[HSE06] Ta_W in free-standing monolayer 2H-WS₂ (remark: a lower bound, as the guest's own compounds aren't counted; not checked against measurements): defect formation energy in the neutral charge state, W-rich limit, bulk bcc Ta as the Ta reservoir = -0.50 eV, defect formation energy in the neutral charge state, S-rich limit, bulk bcc Ta as the Ta reservoir = -3.25 eV